Simulation summary

compound  space group  system  functional  remark  result
V2N  #162  Ca diffusing by the vacancy mechanism, substitutional on the V site, paired with a V vacancy, chemical potentials limited by the elemental phases or spontaneous vacancy formation, competing compounds neglected  PBEsol on r2SCAN geometries  the same calculation in r2SCAN missed its lab check; diffusion in real samples may be far faster  activation energy of diffusion with equilibrium vacancies (V-rich) 5.23 eV; activation energy of diffusion with equilibrium vacancies (N-rich) 3.55 eV
ordered Hf0.5Zr0.5O2  #7  Ga–Al complex (Ga_Hf–Al_Zr), polar orthorhombic phase, Hf and Zr in alternate (001) planes, charge -1, spin 1/2, about C1 symmetry, nucleus: Al with 6 O at 1.92 to 2.00 Å, part of the defect, 1.95 Å from the atom with the most spin  r2SCAN on HSE06 geometries  this charge is never the stable one; the isotropic part lacks core polarization  isotropic ²⁷Al hyperfine coupling a -24.4 MHz; axial ²⁷Al hyperfine coupling b (A∥ = a + 2b) 0.85 MHz
MgZnO2 (Pmc21) with Zr replacing 12.5% of the Mg atoms, i.e. 2.6×10²¹ Zr atoms per cm³  -  ordered alloy, periodic neutral dopants, undoped r2SCAN lattice, site symmetry m, no SOC  LAK on r2SCAN geometries  not checked against measurements; the host is distorted throughout the cell; another form is close in energy, and other methods may prefer it; one dopant per cell can't show mixed charge states  number of free carriers per dopant in the host's bands 0.00
Ga vacancy point defect near the junction of GaN(0001) and Al0.25Ga0.75N lattice-coherent with it in the plane  -  1.0-Å depth in Al0.25Ga0.75N relative to interface 2, where Al0.25Ga0.75N meets the (000-1) N-face of GaN, 4 bonds to N  TASK  one site in one model; the defect moves or rebonds away from this site; not converged with the cell's size; the same calculation in HSE06 missed its lab check  transition level above valence band of GaN (+3/0) 0.03 eV
hydrogen abstraction from CH3OH* by hfac* yielding CH3O* and Hhfac* on the (211) face of iridium  -  Hhfac: hexafluoroacetylacetone (enol), hfac: hexafluoroacetylacetonate  harmonic transition-state theory on RPBE//rev-vdW-DF2  -  log10 of the forward rate constant in s⁻¹ (200 °C, per site at unit coverages) 4.7; log10 of the forward rate constant in s⁻¹ (300 °C, per site at unit coverages) 5.9; log10 of the forward rate constant in s⁻¹ (400 °C, per site at unit coverages) 6.7; log10 of the backward rate constant in s⁻¹ (300 °C, per site at unit coverages) 5.8
three-coordinated Si defect (2 × N, 1 × O neighbors) near the interface of Si(001) with Si4O5N2  -  1.9 Å into the amorphous Si4O5N2 from interface 1, total charge 0, reaction: Si-H + H2S → Si-SH + H2  HISS  one path at one site in one model; an end point may not be fully relaxed; the products have a lower arrangement; not checked against measurements  reverse barrier 2.23 eV; reaction energy (final less initial state) 0.29 eV
monoclinic ZrO2  P21/c  Cl on O's site next to La on Zr's site, charge +2, on the O site with 3 Zr at 2.05 to 2.16 Å, atom: Cl with 2 O at 1.81 to 2.05 Å, 3 Zr at 2.51 to 3.23 Å and 1 La at 2.85 Å, part of the defect  HSE06 ΔSCF on r2SCAN geometries  such values missed their lab check, which had only other elements  core-level Cl 2p binding-energy shift (relative to Cl on O's site at charge +1) 2.28 eV
amorphous SiO2 with 4.1 F per nm²  -  etch step (*O)2SiF2 + Cl2(g) → (*O)SiClF2 + *OCl (Cl2 breaking the Si-O back bond; once the site has reacted with 1 HF), at a site where one Si atom starts bonded to F at 1.56, F at 1.57, O at 1.60, O at 1.60 Å, 1.45 nm² cell  rev-vdW-DF2//r2SCAN+rVV10  not checked against measurements; one patch of a glass that a learned potential made; one site of one small amorphous model; the surface is metastable, as it has a lower form  adsorption energy before reaction (negative if bound) -0.24 eV; reaction energy (from the separated reactants to the product) 1.31 eV; reaction energy (from the separated reactants to the product, at the best site found) 0.99 eV
reaction Pt(CH3)3(Cp)* → Pt(CH3)3* + (Cp)* on Si-terminated PtSi(011) (axes b < a < c) precovered with 2.5 H per nm²  -  cell cross-section 1.58 nm^2  optB88-vdW//rev-vdW-DF2  the same calculation in rev-vdW-DF2 missed its lab check on clean surfaces' barriers; the path may rise further; only an estimate, as no saddle converged  activation barrier from the adsorbed reactant 0.31 eV
2H-AlN  -  Y–Si complex (Y_Al–Si_Al), charge 0, C1 symmetry, atom: the defect's Si, with 4 N as neighbours  RPBE at r2SCAN's lattice  -  single-atom (Einstein) wavenumber (stiffest axis, with all other atoms held) 554 cm-1
AlF3  -  Al PKA, α-AlF3 structure, struck atom bonded to 6 F, 176-atom cell, T = 0 K, recoil along [1 -0.14 -0.86 -0.18] (four-index hexagonal axes), 22° off the nearest bond vector, passing 0.5 Å from the F atom 4.1 Å ahead  r2SCAN molecular dynamics  not checked against measurements  energy stored in the relaxed damage (after a recoil of 56.3 eV) 5.52 eV; energy stored in the relaxed damage (after a recoil of 61.6 eV) 13.77 eV
clean NiSi(010) (Pnma setting, b the shortest axis)  -  C atom (bonded to H, 2 C and Ru; one of 5 alike) of intact adsorbed RuCp2, areal coverage of 0.89 per square nanometer  r2SCAN ΔSCF on r2SCAN+rVV10 geometries  its lab check passed, but had no case like this; the thin slab distorts; the surface is metastable, as it has a lower form; partly dissociated, with a bond stretched by over 18%  core-level C 1s binding energy (from the Fermi level, calibrated to one measured line) 284.91 eV
[Ir(C2O4)(H2O)4]+ in water  -  octahedral, singlet, ligand bound by 2 carboxyl O; ligand, in any protonation state: oxalate  ωB97M-V/SMD//B3LYP-D4 with no outer waters  -  HOMO energy -9.721 eV; LUMO energy (may be a diffuse state) 0.383 eV; continuum solvation energy -553.8 kJ/mol; dipole moment (about the center of mass) 26.53 D
amorphous In-Ga-Zn oxide (In:Ga:Zn = 2:1:2)  -  Zn atom (bonded to 5 O; 2.53 Å from the defect) at interstitial H (charge +1; as a hydroxyl; nearest metals Zn at 2.5 Å, Zn at 2.6 Å, In at 2.8 Å, In at 2.8 Å and In at 3.2 Å)  r2SCAN  not checked against measurements; a learned potential made the glass; includes a lasting rearrangement of the glass; without the cell's charged background, about 0.2 eV higher per unit of positive charge; with the core hole its sign may differ  initial-state Zn 1s binding-energy shift (relative to its element's mean in the defect-free film) -0.35 eV; initial-state Zn 1s binding-energy shift (relative to the same atom without the defect) -0.11 eV
hydroxylated α-Al2O3(0001), with 15.3 bridging OH per nm²  -  reaction O-H* + CoCp(CO)2 → O-Co(CO)2* + CpH (first ligand exchange), 1.37 nm² cell  transition-state theory on HSE06-D3(BJ)//r2SCAN+rVV10  r2SCAN+rVV10 missed its lab check on barriers  log10 of the rate constant of crossing the barrier in s⁻¹ (from the adsorbed state, 100 °C) -24.5; log10 of the rate constant of crossing the barrier in s⁻¹ (from the adsorbed state, 200 °C) -16.7; log10 of the rate constant of crossing the barrier in s⁻¹ (from the adsorbed state, 300 °C) -11.5; log10 of the rate constant of crossing the barrier in s⁻¹ (from the adsorbed state, 400 °C) -7.9
heavily Ti-doped 4H-SiC (P6_3mc) with 6.25% substitution on the Si sublattice (3.0×10²¹ cm⁻³)  -  charge-neutral periodic doping, quasicubic site bonded to 4 carbon atoms, cell fixed to the undoped r2SCAN lattice, dopant site symmetry 3m, no spin-orbit interaction  HSE06 on r2SCAN geometries  not checked against measurements; another form is close in energy, and other methods may prefer it  mean energy of the lowest Ti d level in the conduction band (above the valence band edge) 4.09 eV; bottom of the lowest Ti d level in the conduction band (above the valence band edge) 3.22 eV; top of the lowest Ti d level in the conduction band (above the valence band edge) 5.14 eV; filling of the lowest Ti d level in the conduction band 0.0 %; share on Ti of the lowest Ti d level in the conduction band 60 %
H_i near the interfaces of Hf0.5Zr0.5O2 with a SiO2 interlayer on Si(001)  -  2.3 Å into the amorphous Hf0.5Zr0.5O2 from interface 2, the first interface of SiO2 with Hf0.5Zr0.5O2, bonded to 1 O at charge +1, bonded to 2 Hf at charge -1, Fermi level at the VBM of Si, against H2 molecules  HSE06  one site in one model; not checked against measurements  formation energy (charge -1) 0.80 eV
amorphous Ga-Zn oxide (Ga:Zn = 1:5)  -  O atom (bonded to 1 Ga and 2 Zn; 2.82 Å from the defect) at an O vacancy with one H 2.3 Å away (charge -1; as H on metal; the missing O was bonded to 2 Ga and 1 Zn; the metals nearest to the vacant site are Ga at 1.6 Å, Ga at 1.8 Å, Zn at 2.5 Å, Zn at 2.9 Å and Zn at 3.3 Å)  r2SCAN  such values missed their lab check; a learned potential made the glass; metals trap two of the electrons, and in HSE06 such forms are almost never as stable as charge +1  quadrupole coupling C_Q of ¹⁷O 4.77 MHz; field-gradient asymmetry η 0.66
Os2Al3  #139  freestanding 1.27-nm-thick (101)-oriented thin film, 21-layer slab, Al-terminated on both sides, outermost Al–Al interlayer spacing 0.59 Å before relaxation, transport along [010] at 300 K  r2SCAN  not checked against measurements; magnetic here, unlike the bulk, perhaps spuriously; functionals differ widely on its moments  ballistic conductance per width 6.63 G₀/nm; ballistic conductance per cross-sectional area 0.403 ×10¹⁵ S/m²; ratio to the bulk's ballistic conductance per area 0.755; ratio to the bulk's conductivity (at the same constant relaxation time) 0.644; share of the ballistic conductance in the majority spin channel 54 %
subsurface interstitial N under the Al-terminated NiAl(100) surface  -  the most weakly bound atom of an adsorbed layer of 4.5 N atoms/nm² (3 per cell), with the others left on the surface, most stable site up to 2.15 Å deep  rev-vdW-DF2  -  vibrational frequency of N in the fixed host (lowest of three modes) 387 cm⁻¹; vibrational frequency of N in the fixed host (middle of three modes) 492 cm⁻¹; vibrational frequency of N in the fixed host (highest of three modes) 576 cm⁻¹
h-BN  #194  Si–Mg complex (Si_B–Mg_B), at the measured lattice, charge +1, spin 1/2, about C1 symmetry, nucleus: N with 3 B at 1.43 to 1.45 Å, 2.39 Å from the atom with the most spin  r2SCAN on HSE06 geometries  -  quadrupole coupling eQVzz/h of ¹⁴N 0.24 MHz; net spin on the atom (in its Voronoi cell) 0.046 electrons
3C-SiC  #216  diffusion of interstitial Pt, path: the lowest for long-range travel, charge +2  r2SCAN  a rival form or path lies close; not checked against measurements  lowest principal value of the saddle's elastic dipole less the ground state's orientation average (positive if it expands the crystal) -31.3 eV; middle principal value of the saddle's elastic dipole less the ground state's orientation average (positive if it expands the crystal) 0.5 eV; highest principal value of the saddle's elastic dipole less the ground state's orientation average (positive if it expands the crystal) 12.0 eV
cubic GaP  -  Zr atom occupying a Ga lattice site (Zr_Ga), charge -1, spin 1, about Td symmetry, nucleus: Ga with 4 P at 2.36 Å, 6.69 Å from the atom with the most spin, mean of 12 alike  DD-PBE0 on HSE06 geometries  a mean over unlike nuclei or directions  net spin on the atom (in its Voronoi cell) 0.002 electrons
amorphous indium-gallium oxide (1:1 In:Ga)  -  O atom (bonded to 1 In and 2 Ga; 3.89 Å from the defect) at interstitial H (charge -1; as H on metal; nearest metals In at 1.7 Å, Ga at 2.7 Å, In at 2.8 Å, Ga at 2.8 Å and Ga at 3.4 Å)  HSE06 on r2SCAN geometries  such values missed their lab check; a learned potential made the glass; usually not the lowest form at this charge  quadrupole coupling C_Q of ¹⁷O 4.14 MHz
Al(acac)/Rh(100)  -  acac: acetylacetonate  optB88-vdW//rev-vdW-DF2  the same calculation in rev-vdW-DF2 missed its lab check  formation energy (against Al(s), CH4(g), H2O(g) and H2(g)) 1.22 eV
reaction intermediate of Pt(CH2CHCH2)2 + SiCl(CH3)3 → Pt(CH2CHCH2)Cl + Si(CH2CHCH2)(CH3)3 (ligand exchange, gas phase)  -  singlet state, reacting bonds present: old Pt–C and new Pt–Cl only  ωB97X-D3(BJ)  -  Si-C distance (bond that the reaction forms) 3.01 Å; Si-C Mayer bond order (bond that the reaction forms) 0.13
Mo(N(CH3)2)4 + 2 SiH3CH3 → MoSi2 + 4 CH3NCH2 + 4 H2 + 2 CH4, with MoSi2 as the solid and all other species gaseous  -  -  ωB97M(2) with measured sublimation enthalpies and rev-vdW-DF2's formation energy of the solid  the same calculation in ωB97M-V missed its lab check  reaction enthalpy at 298 K 0.15 eV
cubic BAs  -  Al at an interstitial site (Al_i), at the global minimum of its migration energy profile  r2SCAN  not checked against measurements  isotropic principal value of the elastic dipole (positive if it expands the crystal) (charge +3, Fermi level at the valence band top) 15.1 eV
diamond-cubic Ge  #227  S–C complex (S_Ge–C_Ge), C3v-symmetric defect of charge +1, computed at the measured unit-cell dimensions  r2SCAN  -  mean distance from C to 3 Ge neighbours (for the defect's C, 64-site cell, one k-point) 1.995 Å; mean distance from S to 3 Ge neighbours (for the defect's S, 64-site cell, one k-point) 2.409 Å; net spin moment 1 μB
Al(Me-amd)(CH3)2 adsorbed on Al/Cu-terminated θ-CuAl2(101)  -  Me-amd: N,N'-dimethylacetamidinate  optB88-vdW//rev-vdW-DF2  the same calculation in rev-vdW-DF2 missed its lab check on binding energies  harmonic free energy of adsorption at 10 Pa (200 °C) 0.08 eV; harmonic free energy of adsorption at 10 Pa (300 °C) 0.39 eV; harmonic free energy of adsorption at 10 Pa (400 °C) 0.70 eV
the aqueous conversion of [Y(C2H3O2)2(H2O)5]⁺ (tricapped trigonal prismatic, singlet, ligand bound by 4 carboxyl O) to [Y(C2H3O2)2(H2O)4]⁺ (dodecahedral, singlet, ligand bound by 4 carboxyl O)  -  balanced by liquid water; ligand, in any protonation state: acetate  r2SCAN-D4/SMD//B3LYP-D4 with no outer waters  not checked against measurements  standard Gibbs energy change at 25 °C 0.4 kJ/mol
additional vanadium atom in the amorphous TaC matrix  -  relaxed from the largest voids, site-averaged  RPBE on r2SCAN geometries  not checked against measurements; a learned potential made the glass; an estimate, as the glass settled further at some sites; the glass settled further at some sites  solution energy (against bulk V) -1.09 eV